DFT results

With DFT (PBE), we obtain for MnNb2Si6 in No. 21 a lattice constant a of 4.632 Å, a lattice constant b of 8.219 Å, a lattice constant c of 6.537 Å, a density of 5.462 g/cm³, a mean distance to the nearest neighbour of 2.523 Å and a shortest distance from Nb to its first shell of neighbours of 2.559 Å.